First-principles data

[r2SCAN on r2SCAN+rVV10 geometries] a free-standing (011) film of 5 cation layers cut from polar orthorhombic (Pmn21) HfO2, indexed on a 3.4 × 5.1 × 3.8 Å cell, with 1 × (F⁻ added on the positive face and O replaced by F on the negative face) per 43 Å² cell (remark: not checked against measurements; it may have no barrier to the lower form; only metastable): vacuum level step across the film (positive-polarization side minus negative-polarization side) = 0.42 eV
[r2SCAN on r2SCAN+rVV10 geometries] unsupported 8-cation-layer (011) slab cleaved from ferroelectric o-ZrO2 (Pca21), polar axis c, with 1 H2O taken up on each face per 38 Å² cell (remark: not checked against measurements; it may have no barrier to the lower form; sensitive to the arrangement of H; only metastable): vacuum level step across the film (positive-polarization side minus negative-polarization side) = -1.92 eV
[LDA on r2SCAN+rVV10 geometries] unsupported 8-cation-layer (011) slab cleaved from ferroelectric o-Hf0.5Zr0.5O2 (Pca21), polar axis c, Hf and Zr in alternate planes, with 3 HCl taken up on each face per 37 Å² cell (remark: not checked against measurements; it may have no barrier to the lower form; some molecules are loosely bound and turn easily; sensitive to the arrangement of H; only metastable): vacuum level step across the film (positive-polarization side minus negative-polarization side) = -1.97 eV